DFT results

As3Ga5Te3 in Cm, carriers: holes / HSE06 with spin-orbit coupling where it matters, at 300 K / hole density-of-states effective mass (HSE06): 0.35 m_0
CuDyOSe in P4/nmm / HSE06 with spin-orbit coupling where it matters, at 300 K (remark: without spin-orbit coupling) / hole density-of-states effective mass (HSE06): 2.21 m_0
alpha-CdP2 / HSE06 with spin-orbit coupling where it matters, at 300 K / hole density-of-states effective mass (HSE06): 1.05 m_0
CuDySe3Sr in Pnma / HSE06 with spin-orbit coupling where it matters, at 300 K (remark: without spin-orbit coupling) / hole density-of-states effective mass (HSE06): 1.33 m_0
BeCd3S4 in Pmn2_1, carriers: holes / HSE06 with spin-orbit coupling where it matters, at 300 K / hole density-of-states effective mass (HSE06): 0.95 m_0
Tl2MgSnSe4 in I-42m / HSE06 with spin-orbit coupling where it matters, at 300 K / hole density-of-states effective mass (HSE06): 0.66 m_0
tetragonal AgGaS2 / HSE06 with spin-orbit coupling where it matters, at 300 K / hole density-of-states effective mass (HSE06): 1.13 m_0
Ag2CdSe2SnTe2 in C2 / HSE06 with spin-orbit coupling where it matters, at 300 K / hole density-of-states effective mass (HSE06): 0.53 m_0
Al2BaTe4 in P4/nbm / HSE06 with spin-orbit coupling where it matters, at 300 K / hole density-of-states effective mass (HSE06): 0.75 m_0
HgInPSe in R3m / HSE06 with spin-orbit coupling where it matters, at 300 K / hole density-of-states effective mass (HSE06): 0.40 m_0
HgMgP4Sn2 in I-4 / HSE06 with spin-orbit coupling where it matters, at 300 K / hole density-of-states effective mass (HSE06): 0.83 m_0
AgDyTe2 in P-42_1m / HSE06 with spin-orbit coupling where it matters, at 300 K (remark: without spin-orbit coupling) / hole density-of-states effective mass (HSE06): 0.42 m_0
defect chalcopyrite Ga2Se4Zn in I-4 / HSE06 with spin-orbit coupling where it matters, at 300 K / hole density-of-states effective mass (HSE06): 1.03 m_0
Ag2HgSe2SnTe2 in C2, carriers: holes / HSE06 with spin-orbit coupling where it matters, at 300 K / hole density-of-states effective mass (HSE06): 0.39 m_0
AlIn2P3 in I-4m2 / HSE06 with spin-orbit coupling where it matters, at 300 K / hole density-of-states effective mass (HSE06): 0.55 m_0
B2Cu2S3Se in C2 / HSE06 with spin-orbit coupling where it matters, at 300 K / hole density-of-states effective mass (HSE06): 0.74 m_0
Cu2GeMgTe4 in I-42m / HSE06 with spin-orbit coupling where it matters, at 300 K / hole density-of-states effective mass (HSE06): 0.60 m_0
AgIn2SbTe2 in I-4m2 / HSE06 with spin-orbit coupling where it matters, at 300 K / hole density-of-states effective mass (HSE06): 0.31 m_0
STeTl in P2_1/c, carriers: holes / HSE06 with spin-orbit coupling where it matters, at 300 K / hole density-of-states effective mass (HSE06): 0.33 m_0
Au2HgS3SeSn in Cm / HSE06 with spin-orbit coupling where it matters, at 300 K / hole density-of-states effective mass (HSE06): 1.12 m_0
BaTe3 in P-421m / HSE06 with spin-orbit coupling where it matters, at 300 K / hole density-of-states effective mass (HSE06): 4.25 m_0
Ga4Sb2SeSn in I-42m / HSE06 with spin-orbit coupling where it matters, at 300 K / hole density-of-states effective mass (HSE06): 0.37 m_0
N2SrZn2 in P-3m1 / HSE06 with spin-orbit coupling where it matters, at 300 K / hole density-of-states effective mass (HSE06): 1.30 m_0
Al2GaN3 in Cm, carriers: holes / HSE06 with spin-orbit coupling where it matters, at 300 K / hole density-of-states effective mass (HSE06): 2.55 m_0